formula & symmetry & case & functional & net spin moment of the cell [μB] \\
\hline
MgC2 & P42/mnm & Ir substituting for Mg, 1 in 16 & PBEsol & 1 \\